crystal, space group, system, theory, remark, result
ScTaN2O, "Pmc21, no. 26", -, r2SCAN+D3(BJ)-ATM, -, mean electronic relative permittivity 7.888; long-wavelength refractive index (mean over directions) 2.808
Mg2PbHg3Se3Te3, "Cm, no. 8", -, r2SCAN meta-GGA, -, volume 32 Å³ per atom
LaBr2, "R3m, no. 160", "+2.4% biaxial strain in the (0001) plane, other dimensions held", rVV10, -, calculated band gap 0.0 eV
Sc2InYN4, P2/m, -, GGA-PBEsol, -, calculated smallest direct gap 0.709 eV
MnCrAl, P4/nmm, -, r2SCAN meta-GGA, -, volume 12 Å³ per atom
Eu2Fe4AsP3, "Amm2, no. 38", -, HSEsol, doubtful, density of states within about 0.2 eV of the Fermi level 0.280 states/eV per atom
SbSeCl, "C2/m, no. 12", -, BEEF-vdW, -, calculated band gap 1.1 eV
In2PbGeTe2, Cm, "+3% biaxial strain in the (001) plane, other dimensions held", r2SCAN+rVV10, -, "energy relative to the unstrained cell 15.15 meV/atom; mean in-plane stress, positive in tension 2.136 GPa"
AgZnInS3, Cm, -, HSE06 hybrid DFT, -, calculated smallest direct gap 1.551 eV
SrCa2Mg6N6, P-31m, -, WC, -, volume 14 Å³ per atom
GaAl2BAs4, P3m1, on the lattice of GaAl2BP4, r2SCAN50, -, calculated band gap 3.3 eV
NiAs-type MgTe, "P63/mmc, no. 194", +4.5% shear strain between [1-100] and [11-20], GGA-PBEsol, -, lowest optical phonon at the zone centre (negative if imaginary) 93.28 cm⁻¹; mean electronic relative permittivity 9.059; long-wavelength refractive index (mean over directions) 3.010
KRb3Br2Cl2F4, Amm2, -, GGA-PBEsol, -, transverse speed of sound in a polycrystal 1.564 km/s; elastic Debye temperature 179.2 K
CaAg, "Cmcm, no. 63", -, HSE06 hybrid DFT, without LO-TO splitting, top optical phonon 167 cm⁻¹
BeCdHgTe3, "Cm, no. 8", -, GGA-PBEsol, -, bulk modulus 46 GPa
NaLiPdF6, "P312, no. 149", -, mBEEF, -, energy of formation -2.3 eV per atom